Crystal	Space group	Case	experiment	Method	Calculated electronic band gap [eV]
Cr2N	I41/amd	-	Cr2N (P-31m): band gap 0 eV (metallic, no gap)	HSE	0.00
SnPtS4	P3m1	-1% biaxial strain in the (0001) plane	-	GW (G₀W₀@PBEsol)	1.30